DFT results

Task: estimate the r2SCAN with HSE06's shift result for non-crystalline Ge38Sb7S55 (at.%) (remark: a learned potential made the glass; this method failed a lab check: Tauc gap, between like materials).
Answer: calculated band gap energy by the Tauc method 1.45 eV

Q: What does r2SCAN with HSE06's shift give for non-crystalline HfO2–Nb2O5–SiO2–Al2O3 (69.4 mol% HfO2, 11.8 mol% Nb2O5, 12.9 mol% SiO2, 5.9 mol% Al2O3) (remark: a learned potential made the glass)?
A: The calculated band gap energy by the Tauc method is 4.33 eV and the n(633 nm) is 2.025.

Task: estimate the r2SCAN with HSE06's shift result for non-crystalline Si0.92Zr0.08O1.71N0.19 (remark: a learned potential made the glass).
Answer: calculated band gap energy by the Tauc method 5.31 eV and n(633 nm) 1.571

Task: estimate the r2SCAN with HSE06's shift result for non-crystalline HfO2-GeO2 (molar ratio 74:26) (remark: a learned potential made the glass).
Answer: calculated band gap energy by the Tauc method 5.26 eV and n(633 nm) 2.022

Task: estimate the r2SCAN with HSE06's shift result for non-crystalline HfO2–SiO2–Al2O3–TeO2 (80 mol% HfO2, 9.2 mol% SiO2, 2.6 mol% Al2O3, 8.2 mol% TeO2) (remark: a learned potential made the glass).
Answer: calculated band gap energy by the Tauc method 4.67 eV and n(633 nm) 2.043

Task: estimate the r2SCAN with HSE06's shift result for non-crystalline Si0.6B0.4O0.72N0.72 (remark: a learned potential made the glass).
Answer: calculated band gap energy by the Tauc method 4.99 eV and n(633 nm) 1.713

Task: estimate the r2SCAN with HSE06's shift result for non-crystalline Si0.89Sr0.11O0.17N1.15 (remark: a learned potential made the glass).
Answer: calculated band gap energy by the Tauc method 4.57 eV and n(633 nm) 1.966

Q: What does r2SCAN with HSE06's shift give for non-crystalline ZrO2-HfO2-TiO2 (molar ratio 57:27:16) (remark: a learned potential made the glass)?
A: The calculated band gap energy by the Tauc method is 4.37 eV and the n(633 nm) is 2.177.

Task: estimate the r2SCAN with HSE06's shift result for non-crystalline Ge40Te34Se26 (at.%) (remark: a learned potential made the glass; this method failed a lab check: Tauc gap, between like materials).
Answer: calculated band gap energy by the Tauc method 0.660 eV

Task: estimate the r2SCAN with HSE06's shift result for non-crystalline Al2O3–SiO2–Lu2O3 (69.9 mol% Al2O3, 23 mol% SiO2, 7.1 mol% Lu2O3) (remark: a learned potential made the glass).
Answer: calculated band gap energy by the Tauc method 5.90 eV and n(633 nm) 1.679

Task: estimate the r2SCAN with HSE06's shift result for non-crystalline ZrO2–SrO–Y2O3–Al2O3 (54.7 mol% ZrO2, 33.5 mol% SrO, 8.4 mol% Y2O3, 3.4 mol% Al2O3) (remark: a learned potential made the glass).
Answer: calculated band gap energy by the Tauc method 5.29 eV and n(633 nm) 1.989

Q: What does r2SCAN with HSE06's shift give for non-crystalline SiO2–MgO–Al2O3 (57.7 mol% SiO2, 39.2 mol% MgO, 3.1 mol% Al2O3) (remark: a learned potential made the glass)?
A: The calculated band gap energy by the Tauc method is 6.04 eV and the n(633 nm) is 1.584.